First-principles data

| crystal | symmetry | system | method | remark | result |
|---|---|---|---|---|---|
| Zr2O2TeS | P21 | - | DFT-LDA | - | formation enthalpy -2.5 eV per atom |
| Th4O4Se3S | I4mm | - | r2SCAN meta-GGA | - | calculated energy gap 1.3 eV |
| Sb2Te3 (antimony tritelluride) | - | Br_Te defect (6-fold site) in a sheet, 8.33% Br-doped | GGA-PBE | - | height difference Δz between the highest and lowest atoms 7.365 angstrom; avg. dopant–NN distance (6 neighbors) 3.230 angstrom; per-atom area change ΔA/A0 1.472 % |
| cobalt pentlandite (Co9S8) | - | Ni_Co defect (6-fold site), on 1 of 18 sublattice sites | GGA-PBEsol | - | density of states within about 0.4 eV of the Fermi energy 0.436 states/eV per atom |
| Si2GeN4 | P21/m | S_N defect (site 4 of 4), on 1 of 16 sublattice sites | GGA-PBE | - | unit-cell parameter a 7.918 angstrom; unit-cell parameter b 3.023 angstrom; c-axis length 8.054 angstrom; avg. dopant–NN distance (3 neighbors) 2.179 angstrom; relative variation of the volume per atom 4.652 % |
| L12 MnPt3 | - | Cu_Mn defect, on 1 of 8 sublattice sites | MACE-MPA-0 (machine-learned potential) | - | substitution energy 1.1 eV |
| ullmannite-type PdSbS(001) slab | - | 6.3 Å slab | r2SCAN meta-GGA | - | density of states within about 0.2 eV of the Fermi energy 0.432 states/eV per atom |
| MnFeB2 | - | (100) film, about 7 Å thick (on the ordered crystal's own axes), with V for the outermost Fe | GGA-PBEsol | - | average nearest-neighbor distance ⟨dNN⟩ 1.930 angstrom; height difference Δz between the highest and lowest atoms 6.056 angstrom; nearest-neighbour separation between a substitutional atom and the host film 2.150 angstrom |
| A15 Ti3Au | - | Cu_Au defect, on 1 of 8 sublattice sites | DFT-LDA | doubtful: it includes the strain energy of another functional's geometry | substitution energy 1.5 eV |
| ordered Ga0.2Al0.8Sb(11-20) slab | R3m | 8.7 Å slab | BLYP+D3 | - | electron affinity 3.5 eV |
| ordered Zr0.5Ti0.5O2(100) slab | P21 | 14.5 Å slab | DFT-LDA | - | electron affinity 5.1 eV |
| KH2PO3Te | Cm | - | HSE06@PBE | - | calculated widest DOS gap near the Fermi level EF 4.066 eV; calculated HOMO-LUMO energy gap ΔEHL 4.066 eV |